Simulation summary

Compound; Symmetry; Theory; Shear modulus [GPa]; Young's modulus [GPa]; Poisson ratio; ρ_calc [g/cm^3]; Bulk modulus (K) [GPa]; Universal elastic anisotropy index
AlBiSr2Se5; No. 36; r²SCAN+rVV10; 23.5; 60.1; 0.28; 5.45; 44.4; 0.64